Computed values

crystal	symmetry	case	functional	ionization potential [eV]
F2O6P2Zr	-	2D sheet	HSE06 hybrid DFT	9.17
KLi2Sb	Pmmn	(100) surface, 14.2 Å film	WC	3.81
Br6CdV2	-	2D sheet	DFT (PBEsol)	4.53
ordered Sn0.75Ge0.25SSe	-	neutral Se-site vacancy (site 1 of 4) in a sheet, calculated in a cell of 36 atoms	rev-vdW-DF2	5.85